Q: What does DFT (r2SCAN) give for monoclinic Li8TlPb2BiO12 [#3]?
A: The B0 is 90 GPa.

Q: What does DFT (r2SCAN) give for cubic Ni6OsZn [#225]?
A: The B0 is 216 GPa.

Q: What does DFT (r2SCAN) give for trigonal PbZnTeO6 [#150]?
A: The B0 is 153 GPa.

Task: estimate the r²SCAN+rVV10 result for HfZrSe4 [P-3m1].
Answer: B0 35 GPa

Q: What does DFT (r2SCAN) give for orthorhombic Ba3CaMgSi2N6 [#43]?
A: The B0 is 83 GPa.

Q: What does r²SCAN+rVV10 give for CsAuTlIn3 [Cmcm]?
A: The B0 is 34 GPa.

Task: estimate the DFT (r2SCAN) result for ErPt4In [F-43m].
Answer: B0 183 GPa

Task: estimate the DFT (r2SCAN) result for CdZnSi2P4 [I-4].
Answer: B0 88 GPa